Computed values

[DD-r2SCAN] monoclinic HfO₂, substitutional tungsten impurity at the hafnium site (W_Hf), net spin 0 μB at charge +2 and 1 μB at charge +1: mass-weighted atomic displacement between the relaxed +2 and +1 charge states = 1.62 amu^½ Å, maximum displacement of any atom between the q = +2 and q = +1 geometries = 0.12 Å